{"compound": "ZrCuP", "space_group": "P4/nmm", "method": "r2SCAN meta-GGA", "interband ε2 (3 eV)": 14, "interband ε2 (5 eV)": 9.7}
{"compound": "Tl2DyHoSe4", "space_group": "P2/m", "method": "r2SCAN+rVV10 shifted to the HSE06 gap", "refractive index at 589 nm (along b)": 2.93, "refractive index at 589 nm (along a)": 2.93, "refractive index at 589 nm (perpendicular to the ab plane)": 3.06}
{"compound": "Ba3Pd7Al2", "space_group": "R-3m", "method": "r2SCAN meta-GGA", "volume [Å³/atom]": 20.7}
{"compound": "V3OF5", "space_group": "C2/m", "method": "r2SCAN+U", "elastic constant (C46) [GPa]": 16.9}
{"compound": "ruthenarsenite (ruthenium arsenide)", "method": "r2SCAN meta-GGA", "quadrupole coupling size (As) [MHz]": 82.6, "highest NQR line (As) [MHz]": 42.1}
{"compound": "CaZnP14", "space_group": "Pnma", "method": "r2SCAN meta-GGA", "distance to the next valence band [eV]": 0.01}
{"compound": "V4Mn2Ga3C3", "space_group": "C2/c", "method": "r2SCAN meta-GGA", "electrons per atom (filled shells, V 3d)": 3.9, "band centre from the Fermi level (filled shells, V 3d) [eV]": -2.76, "electrons per atom (filled shells, Mn 3d)": 5.6, "band centre from the Fermi level (filled shells, Mn 3d) [eV]": -2.99, "electrons per atom (filled shells, Ga 4s)": 1.2, "band centre from the Fermi level (filled shells, Ga 4s) [eV]": -6.75}
{"compound": "Ti2Bi", "space_group": "I4/mmm", "method": "r2SCAN meta-GGA", "resistivity times mean free path along worst axis [×10⁻¹⁶ Ω m²]": 27.9, "spin polarisation of current [%]": 62}